First-principles data

DFT-r2SCAN gives tetragonal intermetallic La2IrPdCu (space group P4/nmm) a density of states at the Fermi energy including spin-orbit interaction of 0.36 per eV per atom.
DFT-r2SCAN gives tetragonal intermetallic Mg4VPt15 (space group P4/mmm) a density of states at the Fermi energy including spin-orbit interaction of 0.88 per eV per atom and a cohesive energy with SOC of 5.03 eV per atom.
DFT-r2SCAN predicts that monoclinic intermetallic IrZn13 (space group C2/m) has a density of states at the Fermi energy including spin-orbit interaction of 0.20 per eV per atom and a cohesive energy with SOC of 1.94 eV per atom.
DFT-r2SCAN gives hexagonal intermetallic Pd2HfGa (space group P63/mmc) a density of states at the Fermi energy including spin-orbit interaction of 0.54 per eV per atom.